| formula | space group | case | functional | density of states within about 0.2 eV of the Fermi level [states/eV per atom] | spin polarisation near the Fermi level [%] | largest spin moment on one atom [μB] | mean in-plane stress, positive in tension [GPa] |
|---|---|---|---|---|---|---|---|
| AlCo6Mo | P-6m2 | -1.6% equibiaxial strain in (11-20) | PBE | 1.178 | -53.57 | 1.076 | -5.490 |